GGA-PBEsol run on monoclinic FePd6Zn5 (C2/m) finished: density of states within about 0.4 eV of the Fermi level = 0.426 states/eV per atom, spin polarisation near the Fermi level = -44.15 %, largest spin moment on one atom = 3.131 μB
GGA-PBEsol run on trigonal K3O9Ta2Ti (P-3m1), neutral v_Ta center, 30-atom host supercell (remark: doubtful: the cell, or its vacuum, may be too small for this result) finished: density of states within about 0.4 eV of the Fermi level = 0.399 states/eV per atom
HSE06 hybrid DFT run on monoclinic Ir3Si5Y2 (C2/c), Zn_Si center (site 3 of 3), sublattice concentration 1/20 finished: density of states within about 0.4 eV of the Fermi level = 0.238 states/eV per atom
GGA-PBEsol run on hexagonal Mo2Se8TaW (P-6m2), Bi_Mo center, sublattice concentration 1/6 finished: density of states within about 0.4 eV of the Fermi level = 0.298 states/eV per atom
WC run on monoclinic GaGe7Ti4 (C2), Al_Ge center (site 1 of 5), sublattice concentration 1/28 finished: density of states within about 0.4 eV of the Fermi level = 0.313 states/eV per atom
HSE06 hybrid DFT run on monoclinic CoMg13 (C2/m) finished: density of states within about 0.4 eV of the Fermi level = 0.319 states/eV per atom
GGA-PBEsol run on α-FeMoO4 (C2/m), neutral O vacancy (site 4 of 5), 24-atom cell finished: density of states within about 0.4 eV of the Fermi level = 0.431 states/eV per atom, spin polarisation near the Fermi level = -93.54 %, net spin moment of the cell = 14 μB, largest spin moment on one atom = 3.323 μB
GGA-PBEsol run on tetragonal Co5RhTi2 (I4/mmm), neutral Co_Ti center, 32-atom host supercell finished: density of states within about 0.4 eV of the Fermi level = 1.268 states/eV per atom, spin polarisation near the Fermi level = -28.65 %, net spin moment of the cell = 19.56 μB, largest spin moment on one atom = 1.783 μB
GGA-PBEsol run on orthorhombic AlAu3Y4 (Pmm2), In_Au center (site 1 of 3), sublattice concentration 1/12 finished: density of states within about 0.4 eV of the Fermi level = 0.838 states/eV per atom
r2SCAN meta-GGA run on MgCu2-type Al2Sc, neutral C_i center, 24-atom host supercell finished: density of states within about 0.4 eV of the Fermi level = 0.442 states/eV per atom
r2SCAN+SOC run on BaIrGe (P4/nmm) finished: density of states within about 0.4 eV of the Fermi level = 0.548 states/eV per atom
r2SCAN meta-GGA run on orthorhombic AlSZr3 (Cmcm), Pb_Zr center (15-fold site), sublattice concentration 1/18 finished: density of states within about 0.4 eV of the Fermi level = 0.559 states/eV per atom